DFT results

* ordered Ta₀.₅Nb₀.₅B (#38), uniaxial strain ∥ [100]: +3%: DFT (PBEsol) a-axis lattice constant 3.243 Å, length of lattice vector b 3.240 Å, cell parameter along the c axis 8.629 Å, theoretical density 10.82 g/cm^3, average nearest-neighbor distance ⟨d_NN⟩ 2.169 Å, shortest Ta–neighbor distance in the first coordination shell 2.405 Å
* Mg6SnP (Amm2): DFT (PBEsol) a-axis lattice constant 5.001 Å, length of lattice vector b 5.915 Å, cell parameter along the c axis 11.69 Å, theoretical density 2.838 g/cm^3, average nearest-neighbor distance ⟨d_NN⟩ 2.821 Å
* InCuO (P4322): DFT (r2SCAN) a-axis lattice constant 4.796 Å, cell parameter along the c axis 9.443 Å, theoretical density 5.945 g/cm^3, average nearest-neighbor distance ⟨d_NN⟩ 1.999 Å
* Ga3PAs2 (I-4m2): DFT (PBE) a-axis lattice constant 4.009 Å, cell parameter along the c axis 16.97 Å, theoretical density 4.749 g/cm^3, average nearest-neighbor distance ⟨d_NN⟩ 2.443 Å
* ordered In₀.₅Al₀.₅P₀.₅As₀.₅ (#156), uniaxial strain ∥ [112̄0]: +1.5%: DFT (PBE) a-axis lattice constant 4.108 Å, cell parameter along the c axis 6.791 Å, theoretical density 4.104 g/cm^3, average nearest-neighbor distance ⟨d_NN⟩ 2.499 Å, shortest Al–neighbor distance in the first coordination shell 2.467 Å, longest Al–neighbour distance in the first coordination sphere 2.486 Å
* ZrSi3O8 (P-4m2), +1.5% biaxial strain in the (001) plane: DFT (PBEsol) a-axis lattice constant 5.559 Å, cell parameter along the c axis 7.837 Å, theoretical density 2.081 g/cm^3, average nearest-neighbor distance ⟨d_NN⟩ 1.649 Å, shortest O–neighbor distance in the first coordination shell 1.617 Å, longest O–neighbour distance in the first coordination sphere 1.634 Å
* In₃BAs₄ (#6), uniaxial strain ∥ [010]: +3%: DFT (PBE) a-axis lattice constant 6.775 Å, length of lattice vector b 4.222 Å, cell parameter along the c axis 7.133 Å, theoretical density 5.331 g/cm^3, average nearest-neighbor distance ⟨d_NN⟩ 2.398 Å, shortest B–neighbor distance in the first coordination shell 2.092 Å
* Au₂NaClBr₂ (#156): DFT (PBE) a-axis lattice constant 4.230 Å, cell parameter along the c axis 9.500 Å, theoretical density 6.906 g/cm^3, average nearest-neighbor distance ⟨d_NN⟩ 2.804 Å, shortest Au–neighbor distance in the first coordination shell 2.794 Å, longest Au–neighbour distance in the first coordination sphere 2.981 Å